DFT results

| compound | case | method | remark | result |
|---|---|---|---|---|
| a-InGaZnO (In:Ga:Zn = 2:1:1) | O atom (neighbours Zn at 1.89 Å (which has 3 O), Zn at 1.99 Å (4 O), In at 2.16 Å (4 O), In at 2.28 Å (6 O); 2.69 Å from the defect) at an O vacancy (charge 0; the missing O was bonded to 2 In and 2 Zn; nearest metals Zn at 1.6 Å, In at 1.9 Å, In at 2.2 Å, Zn at 2.4 Å and In at 3.5 Å), broadening = 1 eV, energy calibrated to expt. ZnO peak | LAK with a full core hole on r2SCAN geometries | not checked against measurements; a learned potential made the glass | O K-edge XAS peak cross-section (1st of 2 peaks) 0.93 Mb; peak absorption cross section at the oxygen K edge (2nd peak out of 2) 0.78 Mb |
| 3C-SiC(001)-2×1, otherwise covered with H | reaction SiHCl3(g) → SiCl3* + H* (dissociative adsorption) at the two atoms of one dimer (bare Si and bare Si), surface supercell of 1.52 nm² | r2SCAN+rVV10 | - | product-state bond length of the newly formed Si–Si bond 2.44 Å; product-state bond length of the newly formed H–Si bond 1.48 Å |